First-principles data

With LAK, we obtain for Cu3Mg3P4 (P-43m) a D(E) averaged from about 0.4 eV below to about 0.4 eV above EF of 0.478 states/eV per atom.

With RPBE, we obtain for the (010) surface of VPtNi (Imm2) (7.3 Å film) (remark: doubtful: it includes the strain energy of another functional's geometry) an E_surf of 2.7 J/m².

Calculations on Mg₂ZnCdSn₄O₁₂ (Pm) with DFT-r2SCAN (remark: doubtful: it includes the strain energy of another functional's geometry) yield a MgZnSn₂O₆–MgCdSn₂O₆ mixing energy (Pmc21 endmembers as reference) of 3.202 meV per atom.

With DFT-PBE, we obtain for a sheet of WSeTe (P63mc) (2 layers) (remark: doubtful) an electron band mass of 0.54 mₑ.

Calculations on Hf-site Y (site 2 of 2) in Hf₂ZrTiSi₄ (Pm) (doped with 12.5% yttrium, biaxially strained by +4.5% in the ordered crystal's own (001) plane) with DFT-PBEsol yield a lattice parameter a of 5.407 angstrom, a b-axis lattice constant of 3.895 angstrom, a lattice parameter c of 6.601 angstrom, an avg. dopant–NN distance (7 neighbors) of 2.805 angstrom and a change in cell volume per atom of 0.999 %.

With DFT-PBEsol, we obtain for Bi substituting for Sn (next to 3 S and 3 Se) in PbSn2SSe2 (P3m1) (25% Bi) (remark: doubtful) a total magnetic moment per cell of 0.117 μB and a largest local magnetic moment (spin contribution) of 0.010 μB.

Calculations on S substituting for N (site 1 of 6) in ScTiN2 (P3m1) (5.56% S) with DFT-PBEsol yield a lattice parameter a of 3.091 angstrom, a lattice parameter c of 15.16 angstrom, an avg. dopant–NN distance (6 neighbors) of 2.385 angstrom and a change in cell volume per atom of 3.082 %.

With r2SCAN+D4, we obtain for InAlAs2 (P-3m1) (remark: doubtful: it includes the strain energy of another functional's geometry) an E_form of -0.2 eV/atom.

Calculations on Ta4Si3C (Pm-3m) with MACE-MPA-0 (machine-learned potential) (remark: doubtful: the cell and its end members may not have kept one structure) yield a TaC–TaSi mixing energy (Fm-3m endmembers as reference) of 229.0 meV per atom.

With PBE+D3(BJ), we obtain for a sheet of skippenite (Bi2Se2Te) (R-3m) (1 layer) an avg. NN distance rNN of 2.940 angstrom, a vertical distance between the top and bottom atoms of 7.320 angstrom and a lattice parameter a of 4.197 angstrom.

With DFT (LDA), we obtain for Pb substituting for In (next to 3 As and 1 P) in In2Al2PAs3 (Pm) (12.5% Pb) a lattice parameter a of 5.791 angstrom, a b-axis lattice constant of 4.080 angstrom, a lattice parameter c of 8.238 angstrom, an avg. dopant–NN distance (4 neighbors) of 2.725 angstrom and a change in cell volume per atom of 1.339 %.

Calculations on a Ca₂Ti₂MnO₈(110) slab (C2/m) (slab thickness = 10.4 Å) with DFT-PBEsol yield a computed energy gap of 1.8 eV.

With DFT-r2SCAN, we obtain for O-site N in Al₆O (R-3m) (1-in-4 replacement) a substitutional energy of 3.5 eV.

With DFT-PBEsol, we obtain for a neutral Ga vacancy (site 3 of 3) in AlGa3O6 (Cm) (30-atom cell, from the pure elements) a defect formation enthalpy ΔHf of 9.5 eV.

With DFT-PBE, we obtain for a hcp Cu(0001) slab (slab thickness = 10.5 Å) an avg. NN distance rNN of 2.570 angstrom, a film thickness (nucleus to nucleus) of 8.384 angstrom and a smallest interatomic separation of 2.569 angstrom.

With PET-OMat-S (machine-learned potential), we obtain for Ca₂Pb₃SnSb₂ (P-4m2) an E_form of -0.4 eV/atom.

With DFT-PBE, we obtain for a cubic KBH₄(110) slab (F-43m) (slab thickness = 9.5 Å) a film thickness (nucleus to nucleus) of 8.966 angstrom and a smallest interatomic separation of 1.227 angstrom.

With r2SCAN+D3(BJ), we obtain for Na₃Li₃Cl₄Br₂ (C2/m) (remark: doubtful: it includes the strain energy of another functional's geometry) a Li₃Cl₂Br–Na₃Cl₂Br mixing energy (Immm endmembers as reference) of 17.87 meV per atom.

Calculations on a löllingite-type RuAs₂(100) slab (slab thickness = 5.4 Å) with DFT-PBEsol yield a work function Φ of 4.8 eV.

Calculations on a neutral N vacancy (site 1 of 5) in Al₂B₃N₅ (Cm) (30-atom simulation cell) with HSEsol yield a computed maximum gap around the Fermi energy of 2.501 eV and a computed energy separation between the highest filled and lowest empty states of 0.000 eV.

With PBE0@PBE, we obtain for a NaInTe₂(101) slab (I4/mcm) (slab thickness = 10.8 Å) a computed energy gap of 2.2 eV.

Calculations on AuReO4 (I41/a) with MACE-MPA-0 (machine-learned potential) yield a highest zone-center phonon frequency of the computed cell of 908.4 cm-1.

Calculations on HfZrS₄ (C2/m) with PBE+D3(BJ) yield a lattice parameter a of 13.07 angstrom, a b-axis lattice constant of 3.616 angstrom, a lattice parameter c of 6.263 angstrom, a mass per unit volume of 5.087 g/cc, an avg. NN distance rNN of 2.539 angstrom and a β (conventional cell) of 118.6 deg.

With DFT-r2SCAN, we obtain for an orthorhombic PdGe(001) slab (slab thickness = 6.3 Å) (remark: doubtful: it includes the strain energy of another functional's geometry) an E_surf of 1.3 J/m².

Calculations on Pd substituting for Ni (next to 2 Ge, 4 Ni and 4 Si) in PtNi3GeSi3 (Pm) (8.33% Pd) with DFT-PBEsol yield a D(E) averaged from about 0.4 eV below to about 0.4 eV above EF of 0.299 states/eV per atom.

Calculations on the neutral Nb self-interstitial in YNbSi₄ (Amm2) (30-atom simulation cell) with DFT-PBE yield a D(E) averaged from about 0.4 eV below to about 0.4 eV above EF of 0.378 states/eV per atom.

With DFT-r2SCAN, we obtain for TaVO₅ (P2₁/m) (remark: doubtful: it includes the strain energy of another functional's geometry) an E_form of -2.8 eV/atom.

With DFT (LDA), we obtain for a 2D form of TaS₂ (R-3m) (2 layers thick) a D(E) averaged from about 0.2 eV below to about 0.2 eV above EF of 0.540 states/eV per atom.

With DFT-PBEsol, we obtain for Fe₃Ru (Imm2) a mean atomic volume of 11 Å3/atom.

Calculations on a neutral Sr vacancy (site 2 of 2) in Sr₄MgZnN₄ (Cmmm) (30-atom simulation cell) with DFT-r2SCAN yield a mean outward displacement of first-shell atoms from the defect site of 0.213 angstrom and a largest displacement of a host atom of 0.242 angstrom.

Calculations on a Ga₃PAs₂(010) slab (Imm2) (slab thickness = 17.8 Å) with rVV10 yield an EA of 4.2 eV.

Calculations on N-site C (site 1 of 2) in BN (P-6m2) (1-in-24 replacement) with rVV10 yield a substitutional energy of 4.0 eV.